Simulation summary

crystal	symmetry	system	method	remark	highest Γ-point phonon frequency [cm⁻¹]
Pb1 Se2 Sr1	No. 123	-	DFT-PBEsol	without LO-TO splitting	156
Cd1 Pb3 Te4	No. 47	+2% equibiaxial strain in (001)	PET-OMAD-S (machine-learned potential)	without LO-TO splitting	115
K2NaNbSe4	I-42m	-	DFT (LDA)	without LO-TO splitting	308
Fe1 Mn1 Se2	No. 115	-	rVV10	doubtful: the run may have ended in a false, metastable or unconverged electronic or spin state; without LO-TO splitting	315
Al2 As2 In3 P3	No. 44	-1% equibiaxial strain in (001)	DFT-r2SCAN	without LO-TO splitting	424
LaWN3	P21/m	-	DFT-PBEsol	without LO-TO splitting	939
Ca1 Cu2 Se2 Si1 Te2	No. 5	-	DFT-PBEsol	doubtful: it relaxed to a cell whose proportions differ from the given one's by over 8%; without LO-TO splitting	381
HfRu2B2	I4/mmm	at 12 GPa	HISS+SOC	without LO-TO splitting	516
Be4SO7	F-43m	-	DFT-PBEsol	without LO-TO splitting	1117
Li3 Ta1 Te4	No. 215	-	DFT-r2SCAN	without LO-TO splitting	354
Ba1 O2 Zn1	No. 152	-3.6% strain along [0001], no Poisson relaxation	DFT-r2SCAN	without LO-TO splitting	652
H6 Os1 Th1	No. 166	4 GPa	DFT-r2SCAN	without LO-TO splitting	2143
Cu1 Ni1 Sr2	No. 38	-	MACE-MPA-0 (machine-learned potential)	without LO-TO splitting	180
Ni1 V5	No. 65	at the lattice parameters of V₅Pt	SevenNet-l3i5 (machine-learned potential)	without LO-TO splitting	210
Mo2 Nb5 V1	No. 5	uniaxial strain ∥ [100]: -3%	PET-OMat-S (machine-learned potential)	without LO-TO splitting	249
Ca1 In1 S1 Se1	No. 160	-	DFT-r2SCAN	without LO-TO splitting	222
Ga1 Li2 S4 Sc1	No. 82	-	AM05	without LO-TO splitting	362
Ag2 Pb1 S4 Zn1	No. 82	(001) plane strained biaxially by -1.5%, remaining dimensions unchanged	DFT-PBEsol	without LO-TO splitting	309
Ca2Mg3Pd2	C2/m	+1% biaxial strain in the (001) plane	DFT-r2SCAN	without LO-TO splitting	275
Ba1 Ca1 Ni1	No. 11	-	DFT-r2SCAN	without LO-TO splitting	178
ordered CaS₀.₂₅Se₀.₇₅	No. 47	-	DFT-PBEsol	without LO-TO splitting	249
Be1 Cd4 S5	No. 119	-	PET-OMAD-S (machine-learned potential)	without LO-TO splitting	505
double perovskite MgLa₂GeO₆	-	20 GPa	PET-OMAD-S (machine-learned potential)	without LO-TO splitting	809
As1 Au1 Sr2	No. 166	-	MACE-MPA-0 (machine-learned potential)	without LO-TO splitting	137
Mo1 S5 Se5 Ti4	No. 156	-	rVV10	without LO-TO splitting	362
Ag1 Ni7	No. 123	-	EAM (force field)	without LO-TO splitting	303
Al2 In1 P3	No. 71	-	PET-OMAD-S (machine-learned potential)	without LO-TO splitting	325
F8 In1 Pd2	No. 12	-	r2SCAN+rVV10	without LO-TO splitting	606
Ge2 W1	No. 139	-	DFT (LDA)	without LO-TO splitting	275
CdMg2STe2	C222	-	DFT-HSE06	without LO-TO splitting	307
Al1 B1 Cu2 Se4	No. 82	-	DFT-r2SCAN	without LO-TO splitting	542
Ga5P2Sb3	I-4m2	on the lattice of Al5P2Sb3	DFT-r2SCAN	without LO-TO splitting	333